Computed values

fluorite-type SrCl2 (Fm-3m, no. 225) by DFT (PBE) (remark: without LO-TO splitting) -> highest Γ-point phonon frequency 171 cm-1
AlBN2 (R3m, no. 160), biaxial ε_∥ = -1%, (0001) plane by r2SCAN meta-GGA (remark: without LO-TO splitting) -> highest Γ-point phonon frequency 1028 cm-1
InGaAl2N4 (I-4), at 7.5 GPa by DFT (PBEsol) (remark: without LO-TO splitting) -> highest Γ-point phonon frequency 746 cm-1
hexagonal close-packed Ru, biaxial ε_∥ = +2%, (0001) plane by DFT (PBEsol) (remark: without LO-TO splitting) -> highest Γ-point phonon frequency 272 cm-1